| compound | symmetry | method | remark | result |
|---|---|---|---|---|
| BaO9V4 | P4/n, tetragonal | r2SCANh | - | max. atomic moment 0.70 Bohr magnetons; μ_0M_s 0.00 T; energy by which FM order is favored over the best competing order -3 meV per magnetic atom |
| GdBiTe3 | R3m | DFT (r2SCAN) | the magnetic order is undecided | max. atomic moment 7.03 Bohr magnetons; μ_0M_s 0.45 T; energy by which FM order is favored over the best competing order -1 meV per magnetic atom |
| Mg2MnO8P2 | P21/c, monoclinic | r2SCAN+U | - | max. atomic moment 4.26 Bohr magnetons; μ_0M_s 0.00 T; energy by which FM order is favored over the best competing order -2 meV per magnetic atom |
| MgMn2O8Rh2 | Imm2, orthorhombic | r2SCAN+U | the magnetic order is undecided | max. atomic moment 2.71 Bohr magnetons; μ_0M_s 0.00 T; energy by which FM order is favored over the best competing order 0.0 meV per magnetic atom |
| IrO4Sr | C2/c, monoclinic | DFT (r2SCAN) | - | max. atomic moment 0.92 Bohr magnetons; μ_0M_s 0.00 T; energy by which FM order is favored over the best competing order -146 meV per magnetic atom |
| Ni2InO4 | Fd-3m | DFT (r2SCAN) | - | max. atomic moment 1.32 Bohr magnetons; μ_0M_s 0.46 T; magnitude of the spin polarisation of the Fermi-level density of states 100 %; energy by which FM order is favored over the best competing order 10 meV per magnetic atom |
| CaFeLaO6V | Pc, monoclinic | DFT (r2SCAN) | the magnetic order is undecided | max. atomic moment 3.78 Bohr magnetons; μ_0M_s 0.41 T; magnitude of the spin polarisation of the Fermi-level density of states 100 %; energy by which FM order is favored over the best competing order -86 meV per magnetic atom |
| CaLu2Co9 | R-3m | DFT (r2SCAN) | - | max. atomic moment 1.99 Bohr magnetons; μ_0M_s 0.91 T; magnitude of the spin polarisation of the Fermi-level density of states 58 %; energy by which FM order is favored over the best competing order 95 meV per magnetic atom |
| NiRhSr | Imma, orthorhombic | DFT (r2SCAN) | the magnetic order is undecided | max. atomic moment 0.38 Bohr magnetons; μ_0M_s 0.00 T; magnitude of the spin polarisation of the Fermi-level density of states 0.00 %; energy by which FM order is favored over the best competing order -2 meV per magnetic atom |
| O3Rb2V | Cmce, orthorhombic | r2SCAN+U | - | max. atomic moment 0.65 Bohr magnetons; μ_0M_s 0.00 T; energy by which FM order is favored over the best competing order -49 meV per magnetic atom |
| Ir2La5 | C2/c, monoclinic | DFT (r2SCAN) | the magnetic order is undecided | max. atomic moment 0.04 Bohr magnetons; μ_0M_s 0.02 T; magnitude of the spin polarisation of the Fermi-level density of states 6 %; energy by which FM order is favored over the best competing order 3 meV per magnetic atom |
| MoO2Sn | C2/m, monoclinic | r2SCANh | - | max. atomic moment 1.62 Bohr magnetons; μ_0M_s 0.00 T; energy by which FM order is favored over the best competing order -130 meV per magnetic atom |